First-principles data

silver cadmium aluminum sulfide (AgCd2AlS4) (#121) by HSE06 -> volume per atom 23.4 Å3/atom
Ta4Nb3 (I4/mmm) by PBEsol -> volume per atom 17.6 Å3/atom
sodium mercury phosphide (Na4HgP2) (#166) by PBEsol+D3(BJ) -> E_f -0.35 eV atom⁻¹
MoAl3 (Fmmm) by MS2 -> DOS within ~0.4 eV of E_F 0.699 states/eV per atom